Simulation summary

DFT (PBEsol) gives trigonal ordered In0.5Ga0.5P0.5As0.5 (P3m1) (P = 1 GPa) a cell parameter a of 4.034 angstrom, a lattice constant c of 6.715 angstrom, a ρ_calc of 5.095 g/cm^3, an average distance from each atom to its closest neighbor of 2.459 angstrom, a shortest bond length from P to its first coordination sphere of 2.432 angstrom and a first-shell P bond distance (max.) of 2.535 angstrom.

r2SCAN meta-GGA gives a sheet of HSnPO3 (+0.75% uniaxial strain in its plane, at right angles to a shortest lattice vector) an ionisation energy of 6.40 eV.